Computed values

Formula & Space group & Case & Functional & Remark & Result \\
\hline
(11-20)-oriented Cu2LaP2 surface & No. 164 & 7.9 Å slab & DFT (LDA) & - & density of states within about 0.2 eV of the Fermi level 0.501 states/eV per atom \\
ordered Sc0.875In0.125N & No. 47 & neutral N vacancy defect (v_{N}) (site 5 of 5), pure-element reservoirs, 32-atom supercell & MACE-MPA-0 (machine-learned potential) & - & defect formation energy 2.1 eV \\
(010)-oriented Sn2BaTe3 surface & No. 15 & 9.9 Å slab & DFT (r2SCAN) & - & surface energy 0.3 J/m2 \\
Sc3SiN & P4/mbm & - & DFT (LDA) & doubtful: it includes the strain energy of another functional's geometry & energy of formation -1.3 eV/atom \\
La2NiAgZn & P21/m & - & r2SCAN+rVV10 & - & density of states within about 0.4 eV of the Fermi level 0.729 states/eV per atom \\
RuZr5Sb3 & No. 193 & Si replacing Sb (Si_{Sb}), 1 of 12 replaced & DFT (r2SCAN) & - & substitution energy 0.0 eV \\
(101)-oriented PbYb surface & No. 123 & 5.5 Å slab & r2SCAN+D3(BJ) & - & work function 3.4 eV \\
(001)-oriented GaRu2V2 surface & No. 63 & 8.3 Å slab & PET-MAD-S 1.6 (machine-learned potential) & - & surface energy 2.3 J/m2 \\
(11-20)-oriented GaCr2C surface & No. 166 & 8.5 Å slab & DFT (LDA) & - & work function 4.3 eV \\
(110)-oriented VHf4N4 surface & No. 87 & 4.9 Å slab & hybrid DFT (HSE06) & - & density of states within about 0.2 eV of the Fermi level 0.435 states/eV per atom \\
ScAlTa2O8 & Cmmm & - & DFT (r2SCAN) & - & theoretical band gap 2.9 eV \\
GaSF & No. 160 & nanosheet, 2 ML & DFT (LDA) & doubtful & ionization energy 4.0 eV \\